Computed values

Crystal, Case, Functional, Remark, Result
"AlN (wurtzite), Mg content 25% and Ta content 12.5% of cation sites", "(0001) film, +3% epitaxial strain, one Al₃₀Mg₁₂Ta₆N₄₈ SQS supercell, single-domain state", GGA-PBEsol, not checked against measurements, "piezoelectric constant e31 -0.52 C/m²; piezoelectric constant e15 -0.09 C/m²; thin-film piezoelectric stress constant e31,f (clamped) -4.82 C/m²"
polar orthorhombic (Pca21) ZrO2 with Ge on 6.25% of the cation sites and uncompensated vacancies on 3.12% of the O sites, "stress-free, one quasi-random Zr30Ge2O62 cell, single domain, axis 1 the long one and 3 along the polarization as counted from fluorite", GGA-PBEsol, not checked against measurements, piezoelectric constant e31 -2.01 C/m²; piezoelectric constant e32 -2.24 C/m²; piezoelectric constant e15 -0.63 C/m²; piezoelectric constant e24 0.68 C/m²